DFT results

Formula, Case, Theory, Remark, Relative energy of the final state (zero = neutral passivated site alone + H2 gas) [eV]
"O dangling bond, one Si back-bond, near the interface of SiO2 on Si0.5Ge0.5(001) held at the Si lattice parameter", "5.3 Å into the amorphous SiO2 from interface 1, total charge 0, reaction: O-H + H′2 → O-H′ + HH′", HISS, one path at one site in one model; the products have a lower arrangement; the same calculation in HSE06 missed its lab check, 0.04